[Zn(C2H6O7P2)(H2O)4] in aqueous solution, octahedral, singlet, ligand bound by 2 phosphoryl O, protonated at alcohol O and phosphoryl O ×2; ligand, in any protonation state: 1-hydroxyethane-1,1-diphosphonate | ωB97M-V/SMD//B3LYP-D4 with no outer waters | q_IAO(Zn): 1.56 e | intrinsic atomic orbital charge on the 1-hydroxyethane-1,1-diphosphonate ligand: -1.70 e | mean IAO partial charge on the H₂O ligands: 0.03 e | IAO charge on the most positive H: 0.435 e